- epitaxial BaTiO3 grown on Ge (001), with 6 added O atoms: r²SCAN+rVV10 (remark: it rests on a soft mode; an idealized interface; not checked against measurements) inverse interface capacitance with relaxed ions 5.9 m²/F, added equivalent oxide thickness with relaxed ions 2.0 Å
- R-3c Al2O3 (01-12) grown on P4_2/mnm MoO2 (001): r²SCAN+rVV10 (remark: an idealized interface; this method failed its lab check) inverse interface capacitance with relaxed ions 1.5 m²/F, added equivalent oxide thickness with relaxed ions 0.5 Å